DFT results

Ca₂SeTe (space group No. 123) / LAK / calculated band gap E_g: 2.4 eV
K₂TlVSe₄ (space group No. 121), at a pressure of 1.5 GPa / hybrid DFT (HSE06) / calculated band gap E_g: 2.1 eV